Simulation summary

OH-terminated amorphous InGaZnO4 (6.9 OH nm⁻²), surface O atom (bonded to Zn and 2 Ga, and to In of the adsorbate; 0.5 Å below the adsorbate-free surface's top heavy atom) beside the adsorbed product of the step O-In(acac)2* + H2O → O-In(OH)(acac)* + Hacac (earlier: In(acac)3 binds at O-H and loses acac as Hacac), adsorbate coverage of 0.86 per nm² by r2SCAN+rVV10 (remark: one small patch, and a learned potential made the glass; the surface is metastable, as it has a lower form; the product may have lower forms) => bond length O-Zn 1.92 Å, shortest bond length O-Ga 1.93 Å, longest bond length O-Ga 2.12 Å, bond length O-In (to the adsorbate) 2.16 Å
hydroxylated wurtzite ZnO(0001) surface with 5.6 OH per nm² in bridge sites, surface O atom (bonded to Zn, and to Si of the adsorbate; accepting an H bond from O; 0.7 Å above the adsorbate-free surface's top heavy atom) beside reacted SiCl4 (split into Cl3Si (on O) and Cl (on Zn)), adsorbate coverage of 0.92 per nm² by r2SCAN+rVV10 (remark: the slab has an unscreened polarization field; other products may be lower) => bond length O-Zn 1.97 Å, bond length O-Si (to the adsorbate) 1.57 Å, hydrogen-bond length from H to its acceptor (accepted from O) 1.70 Å
(101) surface of α-cristobalite SiO2 with a single-silanol density of 4.9 nm⁻², O atom (in Cl3HfOZn; bonded to Zn and Hf) of the adsorbed product of the step Zn-O-H* + HfCl4 → Zn-O-HfCl3* + HCl (earlier: ZnMe2 binds at O-H and loses Me as CH4, then H2O replaces the grafted group's Me with OH, releasing CH4), adsorbate coverage of 0.61 per nm² by r2SCAN+rVV10 (remark: the product may have lower forms) => bond length O-Zn 1.82 Å, bond length O-Hf 1.84 Å, height above the adsorbate-free surface's top heavy atom 1.6 Å